DFT results

We ran r2SCAN with semicore states on an In atom (bonded to 6 O at 2.08 to 2.45 Å) in amorphous In-Ga-Zn-O (In:Ga:Zn = 5:1:6) (defect-free, quenched sample 3) (remark: such values missed their lab check, which had only other elements; a learned potential made the glass) and found that its quadrupole coupling C_Q of ¹¹⁵In is 252 MHz.

We ran LAK on r2SCAN geometries on an In atom (bonded to 5 O; to 6 O without the defect; 3.80 Å from the defect) at interstitial H (charge +1; as a hydroxyl; nearest metals Zn at 2.6 Å, Zn at 2.6 Å, In at 2.8 Å, In at 2.9 Å and Ga at 3.2 Å) in amorphous InGaZnO4 of low density (5.24 g/cm³) (remark: such values missed their lab check, which had only other elements; a learned potential made the glass) and found that its quadrupole coupling C_Q of ¹¹⁵In is 355 MHz.

We ran HSE06 on r2SCAN geometries on an In atom (bonded to 5 O; 2.56 Å from the defect) at interstitial H (charge -1; as a hydroxyl; nearest metals In at 2.5 Å, Zn at 2.5 Å, In at 2.6 Å, In at 2.6 Å and Zn at 2.7 Å) in amorphous In-Ga-Zn-O (In:Ga:Zn = 2:1:1) (remark: such values missed their lab check, which had only other elements; a learned potential made the glass; metals trap two of the electrons, and in HSE06 such forms are almost never as stable as charge +1) and found that its quadrupole coupling C_Q of ¹¹⁵In is -120 MHz.

We ran HSE06 on r2SCAN geometries on an In atom (bonded to 5 O; to 6 O without the defect; 2.60 Å from the defect) at an O vacancy holding one H (charge +1; as H on metal; the missing O was bonded to 4 In; nearest metals In at 2.0 Å, In at 2.3 Å, In at 2.6 Å, In at 2.6 Å and In at 3.5 Å) in amorphous In-Ga-Zn-O (In:Ga:Zn = 4:1:1) (remark: such values missed their lab check, which had only other elements; a learned potential made the glass) and found that its quadrupole coupling C_Q of ¹¹⁵In is 306 MHz.

When an In atom (bonded to 6 O at 2.11 to 2.24 Å) in In2O3 in the amorphous state (defect-free, quenched sample 3) is calculated with LAK on r2SCAN geometries (remark: such values missed their lab check, which had only other elements; a learned potential made the glass), the quadrupole coupling C_Q of ¹¹⁵In is 103 MHz.

When an In atom (bonded to 6 O; to 5 O without the defect; 3.08 Å from the defect) at interstitial H (charge +1; as a hydroxyl; nearest metals In at 2.5 Å, In at 2.6 Å, Zn at 2.8 Å, In at 3.1 Å and Ga at 3.3 Å) in amorphous In-Ga-Zn oxide (In:Ga:Zn = 10:1:1) is calculated with HSE06 on r2SCAN geometries (remark: such values missed their lab check, which had only other elements; a learned potential made the glass; the sign means little, as η is near 1), the quadrupole coupling C_Q of ¹¹⁵In is 248 MHz.